When K₄GeO₃(NH₂)₂ [P2₁/c] is calculated with DFT (r2SCAN), the average electron effective mass is 0.49 m_e.
When La₂Co₂SnGeC [Cm] is calculated with DFT (r2SCAN), the centre of gravity of the occupied Sn 5s states with respect to the Fermi energy is -7.60 eV, the Sn 5p PDOS per atom integrated over occupied states is 2.8, the centre of gravity of the occupied Sn 5p states with respect to the Fermi energy is -2.50 eV, the Ge 4s PDOS per atom integrated over occupied states is 1.5, the centre of gravity of the occupied Ge 4s states with respect to the Fermi energy is -8.67 eV and the Ge 4p PDOS per atom integrated over occupied states is 2.9.
When Ni₈Sn [I4/mmm] is calculated with DFT (r2SCAN), the average net Bader charge per Ni atom is -0.07 e and the average net Bader charge per Sn atom is 0.58 e.
We ran DFT (r2SCAN) on SrAg₂Ga₂ [P4/nmm] and found that its CIE L* is 89, its CIELAB a* is -2, its CIE 1976 b* coordinate is 5 and its CIE 1976 a,b chroma is 6.
When Rb₆NiSi₂O₈ [P-1] is calculated with r2SCAN+U shifted to the HSE06 gap, the energy at which direct absorption first reaches 1 per micrometre is 5.34 eV, the calculated energy difference ΔE (absorption onset minus band gap) is 0.97 eV, the energy at which direct absorption first reaches 10 per micrometre is 5.84 eV, the direct contribution to the absorption coefficient at 589 nm is 0.00 per μm and the ideal solar cell efficiency η (thickness L = 0.5 μm, direct absorption) is 0.0 %.
We ran DFT (r2SCAN) on K₂LiGaF₆ [Fm-3m] and found that its energy above the ground-state hull is 0.0 meV per atom, its E_coh is 4.26 eV/atom and its density is 3.59 g/cm^3.
We ran r2SCAN+U+rVV10 on Rb₂TlVCl₆ [P2₁/m] and found that its band center ε_3d − E_VBM of occupied V states is -1.76 eV, its Cl 3p PDOS per atom integrated over occupied states is 5.6 and its band center ε_3p − E_VBM of occupied Cl states is -2.16 eV.
We ran r2SCAN+rVV10 on C11H14Cl2F4N2OOs [P-1] and found that its N 2p PDOS per atom integrated over occupied states is 2.5, its band center ε_2p − E_VBM of occupied N states is -7.70 eV, its H 1s PDOS per atom integrated over occupied states is 0.6, its band center ε_1s − E_VBM of occupied H states is -7.59 eV, its Os 5d PDOS per atom integrated over occupied states is 5.6 and its band center ε_5d − E_VBM of occupied Os states is -3.85 eV.
When Ca₈PdAu₂ [C2/m] is calculated with DFT (r2SCAN), the elastic modulus c11 is 50.8 GPa, the elastic modulus c12 is 20.3 GPa, the elastic modulus c13 is 20.8 GPa, the elastic modulus c22 is 41.2 GPa, the elastic modulus c23 is 21.4 GPa and the elastic modulus c33 is 37.7 GPa.
When Sc₄GeSiN₂ [P-6m2] is calculated with DFT (r2SCAN) (remark: metallic, and in good metals electrons carry most of the heat), the B/G ratio is 1.45, the compressional wave velocity is 7.76 km/s, the transverse elastic wave velocity v_t is 4.65 km/s, the average sound velocity is 5.14 km/s, the Debye temperature is 619 K and the κ_L,min is 1.5 W/m·K.
We ran DFT (r2SCAN) on K₂PdTe₃O₁₂ [R-3m] and found that its conduction-band effective mass parallel to the ab plane is 1.1 m_e and its effective mass of electrons along the crystallographic c axis is 2.3 m_e.
We ran DFT (r2SCAN) on BaIrAsF [P4/nmm] and found that its R at λ = 450 nm is 33 %, its R at λ = 550 nm is 35 %, its R at λ = 633 nm is 27 % and its R at λ = 650 nm is 26 %.
When Mn2Ni4Zn3 [P-3m1] is calculated with DFT (r2SCAN), the enthalpy of formation is -0.23 eV/atom.
We ran hybrid DFT (HSE06) on Sr₃MnSi₂O₈ [P-3m1] and found that its magnitude of the largest Mn magnetic moment within atomic spheres is 4.24 Bohr magnetons.
When MgGa₂TiO₆ [R3] is calculated with DFT (r2SCAN), the bulk elastic modulus is 205 GPa.
When YPd₁₅Sn₄ [P4/mmm] is calculated with DFT (r2SCAN), the ε″ (interband, 0.5 eV) is 41, the ε″ (interband, 0.75 eV) is 51, the ε″ (interband, 1 eV) is 49, the ε″ (interband, 1.25 eV) is 41, the ε″ (interband, 1.5 eV) is 44 and the ε″ (interband, 2 eV) is 31.
When Co₈MnS₈ [Fm-3m] is calculated with DFT (r2SCAN), the slope of ln(magnetic moment) vs. ln(volume) is 3.77 and the hydrostatic bulk modulus is 57.0 GPa.
When SrYCuTe₂S [Cmcm] is calculated with r2SCAN+rVV10, the ΔE(VB1–VB2) is 0.00 eV.
We ran DFT (r2SCAN) on YAg₆Al₆ [Immm] and found that its EFG tensor eigenvalue V_zz for Y is -1.31 ×10²¹ V/m² and its Y quadrupolar asymmetry parameter η_Q is 0.68.
When HgAl₄O₇ [C2/c] is calculated with DFT (r2SCAN), the energy above the ground-state hull is 65 meV per atom, the E_coh is 5.65 eV/atom, the density is 4.68 g/cm^3 and the ΔE_f with SOC is -2.756 eV/atom.
When ZrNbO₄ [P2₁/c] is calculated with hybrid DFT (HSE06), the magnitude of the largest Nb magnetic moment within atomic spheres is 0.47 Bohr magnetons.
We ran r2SCAN+U shifted to the HSE06 gap on KNiPuF₆ [P312] and found that its refractive index for 589 nm light polarised normal to the c axis is 1.47 and its index of refraction along c at a wavelength of 589 nm is 1.43.
When Mg₄GaSn [C2/m] is calculated with DFT (r2SCAN), the CIE L* is 91, the CIELAB a* is -2, the CIE 1976 b* coordinate is -3 and the CIE 1976 a,b chroma is 3.
We ran DFT (r2SCAN) on Ag₂Hg₂Te₃O₁₂ [P2₁/c] and found that its bandgap pressure coefficient α_P is -16.9 meV/GPa, its calculated band-gap deformation potential dE_g/d ln V is 1.10 eV, its calculated volume deformation potential of the minimum direct band gap is 1.10 eV and its hydrostatic bulk modulus is 65.1 GPa.